1. Ca<sub>3</sub>Ag [Pm-3m, #221]: r2SCAN calculated bandgap 0.0 eV
2. BaCaPd<sub>2</sub>Al<sub>4</sub> [Amm2, #38]: r2SCAN calculated bandgap 0.0 eV
3. NiTeSe [P3m1, #156], on the lattice of PdTeSe: HSE06 calculated bandgap 0.0 eV
4. Ti3VC2N2 [P4mm]: r2SCAN calculated bandgap 0.0 eV
5. Pb2CdSe2Te [P-3m1]: CAM-B3LYP+SOC calculated bandgap 2.6 eV
6. SrLaCu<sub>2</sub>As<sub>2</sub> [P-3m1, #164], on the lattice of SrLaPt2As2: HSE06 calculated bandgap 0.0 eV
7. Cu<sub>2</sub>GaAlS<sub>3</sub>Se [P1, #1]: PBEsol0+SOC calculated bandgap 3.1 eV
8. Ca<sub>2</sub>RuZnO<sub>6</sub> [I4/m, #87], on the lattice of Sr2RuZnO6: HSE06 (remark: doubtful) calculated bandgap 0.8 eV
9. Si2N2O [Cmc21], +1.6% biaxial strain in the (100) plane, other dimensions held: r2SCAN calculated bandgap 5.4 eV
10. La2Zn3 [P-3m1], on the lattice of Sr2Zn3: HSE06 calculated bandgap 0.0 eV
11. HfTi<sub>2</sub>Te<sub>6</sub> [P-31m, #162], -3% biaxial strain in the (0001) plane: rVV10 calculated bandgap 0.0 eV
12. Cu<sub>2</sub>InGaO<sub>4</sub> [Pmma, #51]: AM05 calculated bandgap 0.6 eV
13. AlB [R3m, #160]: PBEsol calculated bandgap 0.0 eV
14. InGaAl4P2Sb4 [Cm]: rev-vdW-DF2 calculated bandgap 0.6 eV
15. Li4Sr3SnPbN6 [Cm], on the lattice of Li4Sr3SnGeN6: DD-r²SCANH calculated bandgap 2.7 eV
16. ordered Si<sub>0.25</sub>Ge<sub>0.75</sub> [R3m, #160], +3% biaxial strain in the (0001) plane: LDA calculated bandgap 0.0 eV